Within PET-MAD-S 1.6+D3(BJ) (machine-learned potential), Cl substituting for S (site 1 of 2) in Zn5S2SeTe2 [Cm] (1 in 6) is found to have a substitutional energy of 0.7 eV.
Li substituting for Cu in Ti2FePt2CuAl2 [P-4m2] (1 in 4) was studied in r²SCAN+rVV10 (remark: doubtful: it includes the strain energy of another functional's geometry), where its substitutional energy equals -0.3 eV.
Hg on the Ga site (HgGa) in orthorhombic perovskite lanthanum gallate (1 in 8) was studied in DFT-HSE06, where its substitutional energy equals 7.0 eV.
Within r²SCAN+D3(BJ)-ATM, vanadium on the Ta site (site 2 of 2) in SrTa4O11 [P6322] (1 in 8) is found to have a substitutional energy of 2.8 eV.
Zn substituting for Ga (site 3 of 4) in Ga4AlPSb4 [R3m] (1 in 12) was studied in r²SCAN+SOC (remark: doubtful: it includes the strain energy of another functional's geometry), where its substitutional energy equals 0.4 eV.
Within PET-OMat-S (machine-learned potential), Zr on the Sn site (ZrSn) in hexagonal PtSn (1 in 16) is found to have a substitutional energy of -0.6 eV.
Within BEEF-vdW, Pb on the Si site (PbSi) in wurtzite-stannite MgCu2SiSe4 (1 in 4) (remark: doubtful: it includes the strain energy of another functional's geometry) is found to have a substitutional energy of 1.1 eV.
Within DFT-HSE06, Pb on the Si site (PbSi) (site 1 of 3) in Y2Ir3Si5 [C2/c] (1 in 20) (remark: doubtful: it includes the strain energy of another functional's geometry) is found to have a substitutional energy of 2.7 eV.
Within r²SCAN+SOC, V substituting for Nb (site 2 of 2) in NbIr [Pmma] (1 in 12) (remark: doubtful: it includes the strain energy of another functional's geometry) is found to have a substitutional energy of 0.2 eV.
Within PET-OMat-S (machine-learned potential), Re on the Zn site (ReZn) in chalcopyrite-type zinc tin phosphide (1 in 8) is found to have a substitutional energy of 2.1 eV.
Ru on the Co site (RuCo) in Zr3Co2PtAl3 [P-62m] (1 in 6) was studied in OFR2 (remark: doubtful: it includes the strain energy of another functional's geometry), where its substitutional energy equals -0.2 eV.
Within optB88-vdW, Au substituting for Co in CsCl-type CoSi [Pm-3m] (1 in 16) (remark: doubtful: it includes the strain energy of another functional's geometry) is found to have a substitutional energy of 3.1 eV.
Mg substituting for In (10-fold site) in AgIn3 [Pm-3m] (1 in 18) was studied in DFT-PBEsol, where its substitutional energy equals -0.2 eV.
Sb substituting for S (site 2 of 3) in Ta3MoS6Se2 [Imm2] (1 in 12) was studied in r²SCAN+SOC (remark: doubtful: it includes the strain energy of another functional's geometry), where its substitutional energy equals 2.7 eV.
Ag on the Mg site (AgMg) in MgMnP [P4/nmm] (1 in 8) was studied in r²SCAN+rVV10, where its substitutional energy equals 1.1 eV.
Ba on the Sr site (BaSr) in SrCuZn3 [C2/c] (1 in 6) was studied in r²SCAN+SOC (remark: doubtful: it includes the strain energy of another functional's geometry), where its substitutional energy equals 0.3 eV.
Within DFT-r2SCAN, Sc on the Ca site (ScCa) in CaCdPH [P63mc] (1 in 8) (remark: doubtful) is found to have a substitutional energy of 1.4 eV.
Hf on the Sc site (HfSc) in ScTaCr4 [F-43m] (1 in 4) was studied in vdW-DF2 (remark: doubtful: it includes the strain energy of another functional's geometry), where its substitutional energy equals -0.4 eV.
K on the Cs site (KCs) in Cs2AsBr5 [I4mm] (1 in 8) was studied in DFT-PBEsol, where its substitutional energy equals 0.4 eV.
Within rVV10, Cl on the S site (ClS) (site 5 of 8) in TaNb2WS8 [R3m] (1 in 24) is found to have a substitutional energy of -0.5 eV.
Within r²SCAN+SOC, Zr on the Sr site (ZrSr) in SrRuRhP2 [I-4m2] (1 in 5) (remark: doubtful: it includes the strain energy of another functional's geometry) is found to have a substitutional energy of 2.5 eV.
Within rev-vdW-DF2, Te on the Se site (TeSe) (site 2 of 2) in 3R-gallium selenide (1 in 14) is found to have a substitutional energy of 0.6 eV.
Within DFT (LDA), I on the S site (IS) (site 1 of 2) in Sc8P3S4O [R-3m] (1 in 8) (remark: doubtful: it includes the strain energy of another functional's geometry) is found to have a substitutional energy of 1.7 eV.
Pb on the In site (PbIn) in h-yttrium indium oxide (1 in 6) was studied in DFT-HSE06, where its substitutional energy equals 2.8 eV.